Calculations on Ni5HfAs (P4/mmm, #123) with DFT (r2SCAN) yield an absorption cross section per unit volume of a small sphere in water from 400 to 700 nm of 12 μm²/μm³ and an absorption cross section per unit volume of a small sphere in water from 700 to 1350 nm of 3.2 μm²/μm³.

With DFT (r2SCAN), we obtain for AuNiLa (P21/c, #14) an absorption cross section per unit volume of a small sphere in water from 400 to 700 nm of 16 μm²/μm³ and an absorption cross section per unit volume of a small sphere in water from 700 to 1350 nm of 5.2 μm²/μm³.

Calculations on Mg2HfZr (P21/m) with DFT (r2SCAN) yield an absorption cross section per unit volume of a small sphere in water from 400 to 700 nm of 14 μm²/μm³ and an absorption cross section per unit volume of a small sphere in water from 700 to 1350 nm of 4.7 μm²/μm³.

Calculations on MoVB4 (Immm, #71) with DFT (r2SCAN) yield an absorption cross section per unit volume of a small sphere in water from 400 to 700 nm of 18 μm²/μm³ and an absorption cross section per unit volume of a small sphere in water from 700 to 1350 nm of 2.6 μm²/μm³.

Calculations on AlZrIr2 (P4/mmm, #123) with DFT (r2SCAN) yield an absorption cross section per unit volume of a small sphere in water from 400 to 700 nm of 12 μm²/μm³ and an absorption cross section per unit volume of a small sphere in water from 700 to 1350 nm of 8.7 μm²/μm³.

With DFT (r2SCAN), we obtain for Ga2Au2ScLa (P-3m1, #164) an absorption cross section per unit volume of a small sphere in water from 400 to 700 nm of 18 μm²/μm³ and an absorption cross section per unit volume of a small sphere in water from 700 to 1350 nm of 5.8 μm²/μm³.

Calculations on Rh2PdB2 (Cc) with DFT (r2SCAN) yield an absorption cross section per unit volume of a small sphere in water from 400 to 700 nm of 15 μm²/μm³ and an absorption cross section per unit volume of a small sphere in water from 700 to 1350 nm of 6.1 μm²/μm³.

With r2SCAN+rVV10, we obtain for PdYBaTe3 (Cmcm, #63) an absorption cross section per unit volume of a small sphere in water from 400 to 700 nm of 7.9 μm²/μm³ and an absorption cross section per unit volume of a small sphere in water from 700 to 1350 nm of 7.4 μm²/μm³.

With DFT (r2SCAN), we obtain for GaAu4Ag4 (I4/mmm, #139) an absorption cross section per unit volume of a small sphere in water from 400 to 700 nm of 29 μm²/μm³ and an absorption cross section per unit volume of a small sphere in water from 700 to 1350 nm of 1.5 μm²/μm³.

Calculations on Ca3NiIn3Si2 (P-62m) with DFT (r2SCAN) yield an absorption cross section per unit volume of a small sphere in water from 400 to 700 nm of 16 μm²/μm³ and an absorption cross section per unit volume of a small sphere in water from 700 to 1350 nm of 4.1 μm²/μm³.

With DFT (r2SCAN), we obtain for TaNi6Cu5 (P2/m) an absorption cross section per unit volume of a small sphere in water from 400 to 700 nm of 15 μm²/μm³ and an absorption cross section per unit volume of a small sphere in water from 700 to 1350 nm of 3.5 μm²/μm³.

With r2SCAN+rVV10, we obtain for BiAgGeTe3 (Imm2, #44) an absorption cross section per unit volume of a small sphere in water from 400 to 700 nm of 7.9 μm²/μm³ and an absorption cross section per unit volume of a small sphere in water from 700 to 1350 nm of 1.5 μm²/μm³.